DFT (PBE) run on HfZrSi₂O₈ (space group I4̄m2), Hᵢ⁰, 36-atom simulation cell (remark: doubtful: the moment doesn't fit the electron count, so bands are partly filled on this k-mesh) finished: net magnetic moment of the simulation cell (spin only) = 0.806 Bohr magnetons, largest local magnetic moment (spin contribution) = 0.432 Bohr magnetons
HSEsol run on PbSiC₂ (space group P3m1), N_C (next to 1 Si), 25% N-doped (remark: doubtful) finished: net magnetic moment of the simulation cell (spin only) = 0.360 Bohr magnetons, largest local magnetic moment (spin contribution) = 0.163 Bohr magnetons
AM05+U run on marcasite-type RuAs₂ (space group Pnnm), Mn_Ru, on 1 of 8 sublattice sites (remark: doubtful) finished: net magnetic moment of the simulation cell (spin only) = 3 Bohr magnetons
PBE+D3 run on GeSi₅N₈ (space group Pm), Ga_Si (site 4 of 5), on 1 of 10 sublattice sites (remark: doubtful: the moment doesn't fit the electron count, so bands are partly filled on this k-mesh) finished: net magnetic moment of the simulation cell (spin only) = 0.666 Bohr magnetons, largest local magnetic moment (spin contribution) = 0.073 Bohr magnetons
LAK run on WMoS₂Se₂ (space group P6̄m2), Fe_Mo, on 1 of 4 sublattice sites (remark: doubtful: the moment doesn't fit the electron count, so bands are partly filled on this k-mesh) finished: net magnetic moment of the simulation cell (spin only) = 2.142 Bohr magnetons, largest local magnetic moment (spin contribution) = 2.741 Bohr magnetons
DFT (PBEsol) run on GaAlN₂ (space group P3m1), C_N (site 5 of 8), 12.5% C-doped (remark: doubtful) finished: net magnetic moment of the simulation cell (spin only) = 0.210 Bohr magnetons, largest local magnetic moment (spin contribution) = 0.093 Bohr magnetons
SCAN run on BiSbTe3, neutral Sb-on-Te antisite (next to 4 Bi and 2 Sb) in a sheet, 20-atom cell (remark: doubtful) finished: net magnetic moment of the simulation cell (spin only) = 0.333 Bohr magnetons, largest local magnetic moment (spin contribution) = 0.034 Bohr magnetons
DFT (LDA) run on ZnGa₂Se₄ (space group I4̄), Sb_Zn, doped at 1 in 5, biaxially strained by +3% in the (001) plane (remark: doubtful: the moment doesn't fit the electron count, so bands are partly filled on this k-mesh) finished: net magnetic moment of the simulation cell (spin only) = 0.750 Bohr magnetons, largest local magnetic moment (spin contribution) = 0.362 Bohr magnetons
DFT (LDA) run on Cu₃Sn (space group P6₃/mmc), Co_Cu, 8.33% Co-doped (remark: doubtful) finished: net magnetic moment of the simulation cell (spin only) = 0.456 Bohr magnetons, largest local magnetic moment (spin contribution) = 0.410 Bohr magnetons
hybrid DFT (HSE06) run on ScAl₃N₄ (space group Pm3̄m), O_N (next to 6 Al), 6.25% O-doped (remark: doubtful) finished: net magnetic moment of the simulation cell (spin only) = 0.000 Bohr magnetons, largest local magnetic moment (spin contribution) = 0.000 Bohr magnetons
hybrid DFT (HSE06) run on CsKBrI (space group Pmm2), V_K⁰, biaxially strained by +1% in the (100) plane (ordered-cell indices), supercell of 32 atoms (remark: doubtful) finished: net magnetic moment of the simulation cell (spin only) = 1 Bohr magnetons
r²SCAN+D3(BJ) run on Ga₄Te₃Se (space group P3m1), P_Te (site 2 of 3), on 1 of 12 sublattice sites (remark: doubtful: the moment doesn't fit the electron count, so bands are partly filled on this k-mesh) finished: net magnetic moment of the simulation cell (spin only) = 0.556 Bohr magnetons, largest local magnetic moment (spin contribution) = 0.045 Bohr magnetons
DFT (LDA) run on Ga₄TeSe₃ (space group P3m1), Hg_Ga (site 2 of 4), on 1 of 16 sublattice sites (remark: doubtful) finished: net magnetic moment of the simulation cell (spin only) = 0.411 Bohr magnetons, largest local magnetic moment (spin contribution) = 0.069 Bohr magnetons
DFT (PBE) run on Ga₄AlAs₅ (space group R3m), V_Ga⁰ (site 1 of 4), 30-atom simulation cell (remark: doubtful) finished: net magnetic moment of the simulation cell (spin only) = 0.399 Bohr magnetons, largest local magnetic moment (spin contribution) = 0.076 Bohr magnetons
vdW-DF-C09 run on Mo₂SeTe₃ (space group P3m1), V_Te⁰ (site 3 of 3), 24-atom simulation cell (remark: doubtful) finished: net magnetic moment of the simulation cell (spin only) = 0.121 Bohr magnetons, largest local magnetic moment (spin contribution) = 0.041 Bohr magnetons
DFT (PBEsol) run on Zr₃Si₃N₈ (space group R3), V_N⁰ (next to 3 Si), 28-atom simulation cell finished: net magnetic moment of the simulation cell (spin only) = 0.998 Bohr magnetons, largest local magnetic moment (spin contribution) = 0.071 Bohr magnetons
PBE+D3(BJ) run on InGa₃Se₂S₂ (space group P3m1), Zn_In, on 1 of 4 sublattice sites (remark: doubtful: the moment doesn't fit the electron count, so bands are partly filled on this k-mesh) finished: net magnetic moment of the simulation cell (spin only) = 0.555 Bohr magnetons, largest local magnetic moment (spin contribution) = 0.025 Bohr magnetons
DFT (LDA) run on orthorhombic La₂Ti₂O₇ (space group Cmc2₁), N_O (site 2 of 7), 7.14% N-doped finished: net magnetic moment of the simulation cell (spin only) = 1 Bohr magnetons, largest local magnetic moment (spin contribution) = 0.796 Bohr magnetons
AM05 run on SnSi₂C₃ (space group I4̄m2), Cᵢ⁰, 30-atom simulation cell (remark: doubtful: the moment doesn't fit the electron count, so bands are partly filled on this k-mesh) finished: net magnetic moment of the simulation cell (spin only) = 0.788 Bohr magnetons, largest local magnetic moment (spin contribution) = 0.128 Bohr magnetons
RPBE run on Na₂SO₄-III, V_Na⁰ (4-fold site), 28-atom simulation cell finished: net magnetic moment of the simulation cell (spin only) = 0.996 Bohr magnetons, largest local magnetic moment (spin contribution) = 0.091 Bohr magnetons
DFT (LDA) run on Al₃PAs₂ (space group P3m1), Te_P, biaxial ε∥ = +1.2% in (0001) ({111} in cubic indices), 1/4 substitution (remark: doubtful) finished: net magnetic moment of the simulation cell (spin only) = 0.077 Bohr magnetons, largest local magnetic moment (spin contribution) = 0.002 Bohr magnetons
DFT (PBE) run on cubic CsO4Cl (space group F-43m), neutral Cs vacancy, 24-atom cell finished: net magnetic moment of the simulation cell (spin only) = 1 Bohr magnetons, largest local magnetic moment (spin contribution) = 0.057 Bohr magnetons
PBE+D3(BJ) run on defect chalcopyrite CdGa2Te4 (space group I-4), Cu substituting for Cd, 1 in 5 (remark: doubtful) finished: net magnetic moment of the simulation cell (spin only) = 0.000 Bohr magnetons, largest local magnetic moment (spin contribution) = 0.000 Bohr magnetons
DFT (PBE) run on BaSrTi2O6 (space group I4mm), As substituting for O (5-fold site), 4.17% As finished: net magnetic moment of the simulation cell (spin only) = 1 Bohr magnetons, largest local magnetic moment (spin contribution) = 0.323 Bohr magnetons
DFT (PBEsol) run on WSSe (space group P3̄m1), V_W⁰, 24-atom simulation cell (remark: doubtful: the moment doesn't fit the electron count, so bands are partly filled on this k-mesh) finished: net magnetic moment of the simulation cell (spin only) = 0.999 Bohr magnetons, largest local magnetic moment (spin contribution) = 0.101 Bohr magnetons
DFT (r2SCAN) run on pre-perovskite PbTiO₃, vanadium-for-Ti substitution, 12.5% V-doped finished: net magnetic moment of the simulation cell (spin only) = 1 Bohr magnetons, largest local magnetic moment (spin contribution) = 0.960 Bohr magnetons
PBEsol+D3 run on In₂Ga₂S₂TeSe (space group P31m), Te_In⁰ (next to 1 In, 2 Se and 1 Te), 24-atom simulation cell (remark: doubtful) finished: net magnetic moment of the simulation cell (spin only) = 0.001 Bohr magnetons, largest local magnetic moment (spin contribution) = 0.000 Bohr magnetons
DFT (PBEsol) run on CaIn₂O₄ (space group Fd3̄m), V_Ca⁰, 28-atom simulation cell finished: net magnetic moment of the simulation cell (spin only) = 1.997 Bohr magnetons, largest local magnetic moment (spin contribution) = 0.382 Bohr magnetons
DFT (PBEsol) run on Na6O2BrCl (space group Fm-3m), Se substituting for Cl, 1 in 4 finished: net magnetic moment of the simulation cell (spin only) = 0.998 Bohr magnetons, largest local magnetic moment (spin contribution) = 0.152 Bohr magnetons
DFT (PBEsol) run on K2SbNbO6 (space group Pmm2), neutral Sb vacancy, 40-atom cell (remark: doubtful) finished: net magnetic moment of the simulation cell (spin only) = 5 Bohr magnetons
DFT (PBE) run on InGa₃Al₂N₆ (space group Cm), V_Al⁰ (site 1 of 2), 36-atom simulation cell finished: net magnetic moment of the simulation cell (spin only) = 3.001 Bohr magnetons, largest local magnetic moment (spin contribution) = 0.444 Bohr magnetons
DFT (PBE) run on SiGeN2O (space group P21), F substituting for O, 25% F finished: net magnetic moment of the simulation cell (spin only) = 1 Bohr magnetons, largest local magnetic moment (spin contribution) = 0.126 Bohr magnetons